According to r2SCAN meta-GGA, ThFe2B2 (P6222) has a bulk modulus B of 168 GPa.

According to r2SCAN meta-GGA, Fe<sub>2</sub>HfSi (Fm-3m) has a bulk modulus B of 230 GPa.